{"compound": "InAlS2", "space_group": "Cm", "method": "LDA", "average electron effective mass [m_0]": 0.19}
{"compound": "LiGaSTe", "space_group": "Cc, #9", "method": "r²SCAN", "remark": "doubtful", "average electron effective mass [m_0]": 0.53}